With GGA-PBEsol, we obtain for Sr₂CoGe (R3m) (remark: doubtful: differences from other cells or methods may come from unequal k-meshes, smearings or other settings) a bulk modulus B_0 of 27 GPa.

Calculations on Al₄ZrGeS₁₀ (Amm2) (-0.5% (100) biaxial strain) with PET-OMAD-S (machine-learned potential) yield a V/N of 20 Å3/atom.

With PET-MAD-S 1.6 (machine-learned potential), we obtain for Sr₂Pt₄AgSb₃ (P4̄m2) (uniaxial strain ∥ [001]: -4.5%) a V/N of 23 Å3/atom.

Calculations on Ca₃SnF₂ (Cmcm) (2 GPa) with HSE (remark: doubtful) yield a directionally averaged hole effective mass (harmonic mean) of 0.570 mₑ.

With SevenNet-0 (machine-learned potential), we obtain for MoFe₃ (Pmmn) a frequency of the lowest Γ-point optical mode (negative values denote imaginary frequencies) of 78.13 cm⁻¹.

With RPA@r2SCAN, we obtain for CrBiO₃ (Pm3̄m) (remark: not the ground state) a ΔE_f of -1.6 eV per atom.

Calculations on LuNbSe₄ (C2/c) (-1% (001) biaxial strain) with r²SCAN yield a unit-cell parameter a of 7.995 Å, a lattice parameter b of 13.88 Å, a lattice constant c of 6.424 Å, a density of 6.748 g/cm^3, a ⟨d_NN⟩ of 2.570 Å and a shortest Se nearest-neighbour distance of 2.438 Å.

Calculations on SrZnF₄ (Cmcm) with HSE yield a calculated smallest direct gap of 6.467 eV.

With GGA-PBEsol, we obtain for lithium hydrogen selenide (Pmc2₁) a V/N of 18 Å3/atom.

Calculations on Al₂PAs (R3m) (-0.8% (101̄0) biaxial strain) with GFN1-xTB (tight binding) yield an elastic strain energy of 1.097 meV per atom and an average of the two in-plane principal stresses (tension taken as positive) of -1.032 GPa.

With PBEsol+U, we obtain for Pb₂NiF₆ (P3̄m1) an elastic-constant Debye temperature T_D of 282.7 K.

Calculations on Sr₂Y₄Au₄ZnAgIn₆ (Imm2) with HISS yield an electronic density of states near the Fermi level (within about 0.4 eV) of 0.291 states/eV per atom.